Simulation summary

GGA-PBEsol gives Hf<sub>2</sub>TiVO<sub>8</sub> (Pmm2) (+1.6% axial strain along [010] at fixed cross-section) a magnetization M of 0.08 μB per atom.
r2SCAN+rVV10 predicts that Fe<sub>2</sub>Co<sub>3</sub>PtNi<sub>2</sub> (Pmm2) has a magnetization M of 1.66 μB per atom.
GGA-PBEsol predicts that Fe<sub>6</sub>GaGe (P-6m2) (under biaxial strain of -1% in the (0001) plane) has a magnetization M of 1.55 μB per atom.
GGA-PBEsol predicts that TaCo<sub>4</sub>Ge<sub>5</sub> (P4/mmm) has a magnetization M of 0.20 μB per atom.
GGA-PBEsol gives TiIrO<sub>3</sub> (R3c) a magnetization M of 0.17 μB per atom.
optB88-vdW predicts that CuCo<sub>2</sub>Sn<sub>2</sub> (Pmma) (under biaxial strain of +1.6% in the (100) plane) has a magnetization M of 0.11 μB per atom.
GGA-PBEsol predicts that LaCuSb<sub>2</sub>O<sub>7</sub>Cl (P4/mmm) (3 GPa) has a magnetization M of 0.09 μB per atom.
GGA-PBEsol gives MnAu<sub>8</sub>Cu<sub>2</sub> (C2/m) a magnetization M of 0.37 μB per atom.
GGA-PBEsol predicts that TiV<sub>3</sub>Mn<sub>4</sub> (Pmmm) has a magnetization M of 0.05 μB per atom.
GGA-PBEsol predicts that Rh<sub>3</sub>Ga (Fm-3m) has a magnetization M of 0.32 μB per atom.
r2SCAN+D3(BJ) gives C<sub>14</sub>H<sub>16</sub>Cu<sub>2</sub>N<sub>8</sub>S<sub>4</sub> (P-1) (0.5 GPa) a magnetization M of 0.05 μB per atom.
r²SCAN gives Gd<sub>2</sub>NiZn<sub>3</sub> (Pmm2) (uniaxial [010] strain of +0.75%) a magnetization M of 2.47 μB per atom.
mBJ predicts that Ca<sub>3</sub>HfTiMnO<sub>9</sub> (P3m1) has a magnetization M of 0.20 μB per atom.
r2SCAN+SOC predicts that NdCu2BiO2Se2 (P4mm) has a magnetization M of 0.38 μB per atom.
SOGGA11 gives V<sub>2</sub>Co<sub>3</sub>Cu (Amm2) a magnetization M of 0.19 μB per atom.
GGA-PBEsol gives FeCoPt2 (P4/mmm) a magnetization M of 1.37 μB per atom.
GGA-PBEsol predicts that Rb<sub>2</sub>MoOCl<sub>5</sub> (I4mm) (under biaxial strain of +1% in the (110) plane) has a magnetization M of 0.11 μB per atom.
LAK predicts that TiIn2AlO6 (R3) (+2% biaxial strain in the (0001) plane) has a magnetization M of 0.09 μB per atom.
r²SCAN predicts that CrPd<sub>6</sub>In (P4/mmm) (uniaxial [100] strain of +1.5%) has a magnetization M of 0.00 μB per atom.
SOGGA gives Ba2MnZnO2SeS (P3m1) a magnetization M of 0.62 μB per atom.
GGA-PBEsol predicts that half-Heusler ErNiSb (F-43m) (+1% biaxial strain in the (110) plane) has a magnetization M of 0.95 μB per atom.
r²SCAN gives HfTi2Cr2N5 (R3m) (R3m order with 20% unlike pairs) a magnetization M of 0.52 μB per atom.
GGA-PBEsol gives FeCoPd<sub>4</sub>Ni<sub>10</sub> (C2/m) (+1% axial strain along [010] at fixed cross-section) a magnetization M of 0.74 μB per atom.
HSE gives La2FeCdO6 (R-3) (remark: doubtful: the run may have ended in a false, metastable or unconverged electronic or spin state) a magnetization M of 0.20 μB per atom.
r²SCAN gives MnTiSb<sub>2</sub> (P-3m1) a magnetization M of 1.12 μB per atom.
optB88-vdW+SOC predicts that SrCoCdGa<sub>2</sub> (P4/mmm) (lattice parameters set to SrCoZnGa<sub>2</sub> values) has a magnetization M of 0.00 μB per atom.
r2SCAN0 predicts that H<sub>4</sub>MnAs<sub>3</sub>NS<sub>6</sub> (R3) (under biaxial strain of +2.25% in the (0001) plane) has a magnetization M of 0.33 μB per atom.
optPBE-vdW predicts that CaCoNiGe<sub>2</sub> (I-4m2) has a magnetization M of 0.17 μB per atom.
GGA-PBEsol predicts that Ca<sub>2</sub>Ti<sub>2</sub>As<sub>2</sub>OCl<sub>2</sub> (I4/mmm) has a magnetization M of 0.00 μB per atom.
r²SCAN gives BaCdMnZn2As2O2 (I4mm) (on the lattice of BaSrMnZn2As2O2) a magnetization M of 0.52 μB per atom.
vdW-DF2 predicts that CsCl-type PuTe has a magnetization M of 2.99 μB per atom.
HISS predicts that Co<sub>3</sub>CuAl<sub>4</sub> (P3m1) (lattice parameters set to Co<sub>3</sub>CuIn<sub>4</sub> values) (remark: doubtful: a control may not isolate what it is meant to, or may not be quite as described) has a magnetization M of 0.79 μB per atom.